First-principles data

amorphous form of InGaZnO4, O atom (bonded to 1 In and 2 Ga at 1.88 to 2.20 Å), defect-free, melt-quenched sample 3 by LAK on r2SCAN geometries (remark: such values missed their lab check; a learned potential made the glass) -> ¹⁷O quadrupole coupling C_Q (eQV_zz/h) 3.86 MHz